Calculated properties

## HfSiCSn (space group Pmm2)
MACE-MPA-0 (machine-learned potential) results
atomic volume: 17.9 Å³ per atom